Computed values

Q: What does binary-encounter-Bethe (BEB) theory on G0W0 levels//ωB97X-D3(BJ) give for gaseous CHF2CF2 (name: 1,1,2,2-tetrafluoroethyl radical) (remark: not checked against measurements)?
A: The electron energy at the peak of the ionisation cross section is 113 eV.

Q: What does HSE06 ΔSCF on r²SCAN+rVV10 geometries give for a C atom (in C4H10AlO; bonded to 3 H and C; one of 2 alike) of the adsorbed product of the step O-H* + AlMe2(OiPr) → O-AlMe(OiPr)* + CH4 on hydroxylated wurtzite ZnO(0001) with a bridging OH density of 5.6 × 10¹⁴ cm⁻² (surface concentration Γ = 0.92 nm⁻²) (remark: its lab check passed, but had no case like this; the slab has an unscreened polarization field; the slab's own field lowers the top's lines by roughly 0.2 eV against the substrate's; the product may have lower forms)?
A: The C 1s core-level binding energy (CLBE, from the surface's pre-adsorption vacuum level, aligned to one measured peak) is 288.35 eV.

Task: estimate the HSE06 hybrid DFT result for the polar Pca2₁ phase of HfO2 with 6.25 cat.% Y and compensating vacancies on 1.56% of O sites, the Y filling adjacent cation planes perpendicular to b in turn (Hf30Y2O63 supercell, zero stress).
Answer: mean static dielectric constant at fixed strain 21.3, low-frequency dielectric constant along [100], the long axis, at constant strain 18.5, κ along b (static, fixed strain) 22.3 and ε_c at fixed strain (static, polar axis) 23.1

Task: estimate the HSE06 hybrid DFT result for P on Al's site in wurtzite AlN (P63mc) (net spin 0 μB at charge +2 and 1 μB at charge +1) (remark: one charge is never the lowest (negative U); such energies were too low in their lab check).
Answer: Franck-Condon photoionization energy for electron release from charge +1 2.78 eV and classical (Franck-Condon) emission energy for radiative hole capture at charge +1 2.81 eV

Q: What does r²SCAN+rVV10 with HSE06 band edges give for Ta on Ga's site in GaAlSb2 (P-4m2) (an ordered alloy, with the pure elements as reservoirs) (remark: not checked against measurements)?
A: The formation energy with the Fermi level at midgap is 2.83 eV and the ground-state defect charge for E_F − E_V = E_g/2 is 0.00 e.

Task: estimate the transition-state theory on HSE06-D3(BJ)//r²SCAN+rVV10 with a ωB97M-V cluster correction result for the etch step (*Si)3CH + CF3(g) → (*Si)3C• + CHF3(g) (CF3• taking H) on 4H-SiC(000-1) with a single hydrogen atom chemisorbed on each first-layer C atom (0.98 nm² supercell) (remark: r2SCAN+rVV10 missed its lab check on barriers; on the hexagonally stacked one of this polytype's two terraces; semilocal DFT tends to lower or remove radicals' barriers).
Answer: log10 of the reaction rate per free site in s⁻¹ from the gas phase at 1 Torr and 25 °C 1.4, log10 of the reaction rate per free site in s⁻¹ from the gas phase at 1 Torr and 250 °C 1.9, log10 of the reaction rate per free site in s⁻¹ from the gas phase at 1 Torr and 600 °C 2.4, log₁₀ of the surface reaction rate constant k (s⁻¹) from the adsorbed state at 25 °C 9.2 and log₁₀ of the surface reaction rate constant k (s⁻¹) from the adsorbed state at 250 °C 10.5

Task: estimate the LAK on r²SCAN geometries result for a Ga atom (bonded to 4 O; 3.29 Å from the defect) at interstitial H (charge +1; as a hydroxyl; nearest metals Ga at 2.4 Å, Ga at 2.5 Å, Ga at 2.6 Å, Ga at 2.8 Å and Ga at 3.1 Å) in amorphous oxide of In and Ga in the atomic ratio 1:5 (remark: such values missed their lab check; a learned potential made the glass; includes a lasting rearrangement of the glass).
Answer: quadrupole interaction constant C_Q of the ⁷¹Ga nucleus -28.5 MHz

Q: What does r²SCAN ΔSCF on r²SCAN+rVV10 geometries give for a Si atom (in C2H6ClSi; bonded to 2 C and Cl, and to O of the surface) of reacted SiMe2Cl2 (split into C2H6ClSi (on O) and Cl (on Hf)) on a-HfO2 functionalized with OH at 6.7 groups/nm² (surface concentration Γ = 0.84 nm⁻²) (remark: its lab check passed, but had no case like this; one small patch, and a learned potential made the glass; other products may be lower)?
A: The Si 2p3/2 core-level binding energy (CLBE, from the surface's pre-adsorption vacuum level, aligned to one measured peak) is 106.17 eV.

Task: estimate the r²SCAN with semicore states result for an O atom (bonded to 1 Ga and 2 Zn at 1.82 to 2.10 Å) in amorphous 5:1:3 indium-gallium-zinc oxide (pristine, quenched model 5) (remark: such values missed their lab check; a learned potential made the glass).
Answer: NQCC C_Q for ¹⁷O 2.27 MHz

Task: estimate the r2SCAN meta-GGA result for (111) cleavage with Sn replacing Cu atoms at the fracture plane in Cu (Fm-3m) (1 Sn per 2 primitive in-plane unit cells (planar density 9.04 × 10¹⁴ cm⁻²), electrically neutral cell, fracture plane between layers initially 2.06 Å apart) (remark: the guests by themselves already part the crystal).
Answer: decohesion energy without relaxation at a separation of 2.2 Å beyond the equilibrium interplanar spacing 1.170 J/m^2 and unrelaxed cleavage energy at full separation 1.334 J/m^2

Q: What does RPBE//rev-vdW-DF2 give for CH3 adsorbed on Ru(10-15) precovered with 2.4 Me-amd per nm² (1.69 nm² cell, Me-amd: N,N'-dimethylacetamidinate) (remark: the same calculation in rev-vdW-DF2 missed its lab check on clean surfaces; the clean surface's cell may differ in width)?
A: The adsorption energy penalty vs. the clean surface (positive = weaker binding) is 0.68 eV.

Q: What does HSE06 ΔSCF on r²SCAN+rVV10 geometries give for an Al atom (in C4H10AlO; bonded to O and C, and to 3 O of the surface) of the adsorbed product of the step O-H* + AlMe2(OiPr) → O-AlMe(OiPr)* + CH4 on chlorinated α-Al2O3(0001), with 5.1 terminal Cl and 5.1 bridging OH per nm² (coverage 0.73 per nm²) (remark: its lab check passed, but had no case like this; the product may have lower forms)?
A: The binding energy offset of the aluminum 2p3/2 photoemission peak from the substrate's own peak is -0.10 eV.

Q: What does r²SCAN+rVV10 give for the band of the wag of GeH2 bonded to two Si (mixed with the twist of GeH2 bonded to two Si; one mode per cell) at the reacting site before the step H* + H* → H2(g) (with one atom from each of two neighbouring top atoms that aren't dimerised (SiH-H and GeH-H); each site atom also has an outer H) on H-covered Si(001)-2×1 (2.4 nm² cell) (remark: not checked against measurements)?
A: The surface-normal component of the infrared intensity per cell is 0.0 km/mol.

Q: What does r²SCAN on r²SCAN+rVV10 geometries give for a surface Ti atom (bonded to H and 9 Ti; 0.1 Å below the adsorbate-free surface's top heavy atom; one of 2 alike) beside the adsorbed product of the step SiH4 → SiH3* + H* on Ti(0001) (clean surface) (surface concentration Γ = 0.84 nm⁻²) (remark: the product may have lower forms)?
A: The ground-state q_Bader(Ti) is 0.00 e and the QTAIM charge of Ti in the presence of the core hole, including the hole's charge is -0.50 e.

Task: estimate the r²SCAN+rVV10 result for Sr/Ta co-substituted Pca2₁ Hf0.5Zr0.5O2 (Sr on 3.12% of cation sites, Ta on 6.25% of cation sites) (zero external stress, single Zr15Hf14Ta2SrO64 SQS cell, concerted ferroelectric switching via tetragonal geometry).
Answer: V_TS per cation 33.78 Å3 and calculated electronic band gap (at the transition state) 4.4 eV

Task: estimate the RPBE//rev-vdW-DF2 result for the surface reaction Mo(PF2)(PF3)3_ads → Mo(PF2)(PF3)2_ads + PF3_ads over Mo(110) (remark: no saddle, as the path falls straight to the products).
Answer: proposed-path barrier height above the adsorbed initial state 0.22 eV

Task: estimate the r2SCAN meta-GGA result for an O atom (bonded to 1 In and 2 Ga; 2.82 Å from the defect) at interstitial H (charge +1; as a hydroxyl; nearest metals Ga at 2.5 Å, Ga at 2.6 Å, Ga at 2.6 Å, Zn at 2.7 Å and In at 2.8 Å) in amorphous 2:3:1 indium-gallium-zinc oxide (remark: not checked against measurements; a learned potential made the glass; without the cell's charged background, about 0.2 eV higher per unit of positive charge; with the core hole its sign may differ).
Answer: initial-state O 1s binding energy relative to the average for oxygen in the defect-free film 0.41 eV and initial-state oxygen 1s core-electron binding energy minus that of the same atom without the defect 0.10 eV

Task: estimate the HSE06 on r²SCAN geometries result for an O atom (neighbours In at 2.06 Å (which has 5 O), In at 2.17 Å (6 O), In at 2.20 Å (5 O), In at 2.27 Å (5 O); 2.39 Å from the defect) at an O vacancy holding one H (charge +1; as H on metal; the missing O was bonded to 4 In; nearest metals In at 1.9 Å, In at 2.1 Å, In at 2.4 Å, In at 2.6 Å and In at 3.3 Å) in amorphous oxide of In and Zn in the atomic ratio 2:1 (remark: such values missed their lab check; a learned potential made the glass).
Answer: NQCC C_Q for ¹⁷O 2.27 MHz and η_Q 0.10

Q: What does HSE06 hybrid DFT give for a vacancy on the nitrogen sublattice (V(N)) in BN (F-43m) (M_tot = 1 μ_B at q = +2, M_tot = 0 μ_B at q = +1)?
A: The ε(+2/+1) − E_v is 0.64 eV and the E_c − ε(+2/+1) is 5.14 eV.

Task: estimate the LAK on r²SCAN geometries result for an O atom (bonded to 2 In and 2 Zn at 1.95 to 2.20 Å) in amorphous oxide of In and Zn in the atomic ratio 1:2 (pristine, quenched model 3) (remark: such values missed their lab check; a learned potential made the glass).
Answer: NQCC C_Q for ¹⁷O 1.72 MHz

Task: estimate the rev-vdW-DF2 result for atomic O on the TiN(100) surface (4 O* per cell, areal density 5.6 nm⁻², weakest-binding O at its minimum-energy site, other O* staying adsorbed) (remark: metastable, as a structure with a displaced host atom lies lower).
Answer: magnitude of the largest host-atom displacement from all O in the simulation cell 0.68 Å and total strain energy of the substrate in the simulation cell, arising from all its O atoms 6.99 eV

Task: estimate the ωB97M-V/C-PCM//B3LYP-D4 with no outer waters result for the aqueous-phase ligand substitution step [Hf(C2H5NO2)(OH)2(H2O)3]²⁺ + C2H5NO2 ⇄ [Hf(C2H4NO2)(C2H5NO2)(OH)(H2O)3]²⁺ + H2O (ligand, in any protonation state: glycinate) (remark: not checked against measurements, and ωB97M-V/SMD's mean absolute error on binding constants is 9.3 log units).
Answer: decadic logarithm of K_eq at 25 °C 5.6

Task: estimate the r²SCAN+rVV10 result for a single Mn adatom at an A step (with a square microfacet) of Mg(0001) (remark: this method missed its lab check on barriers; the adatom is metastable, as it's lower once it enters or rearranges the surface).
Answer: terrace hopping barrier, upper terrace 0.009 eV, step-edge diffusion barrier (hopping along the step's foot) 0.350 eV, hopping barrier for interlayer transport down the step, measured from the upper-edge site 0.299 eV, Ehrlich–Schwoebel barrier for hopping (step-descent saddle energy minus terrace saddle energy) 0.236 eV, activation energy for step descent via the exchange mechanism, starting at the upper edge 0.012 eV and Ehrlich–Schwoebel barrier for exchange (step-descent saddle energy minus terrace saddle energy) -0.051 eV

Task: estimate the PBEsol ΔSCF on r²SCAN+rVV10 geometries result for a C atom (bonded to H and 2 C; C-C 1.36 to 1.44 Å; one of 2 alike) of intact adsorbed MgCp2 on dehydrated amorphous SiO2 surface exposing strained silicon atoms and bearing 1.4 free OH groups per square nanometer (surface concentration Γ = 0.69 nm⁻²) (remark: not checked against measurements; one small patch, and a learned potential made the glass; the surface is metastable, as it has a lower form; partly dissociated, with a bond stretched by over 18%; at best metastable, as a reacted form is lower).
Answer: ΔE_B(C 1s) relative to C bound to H, 2 C and Mg in the free Mg(C5H5)2 molecule 0.67 eV